{"formula": "W2V2STe7", "sg": "P3m1", "xc": "DFT-LDA", "mean density of states in a window of roughly ±0.4 eV centred on E_F [states/eV per atom]": 0.464, "near-E_F spin polarization [%]": -5.18, "largest on-site spin moment [μB]": 0.699}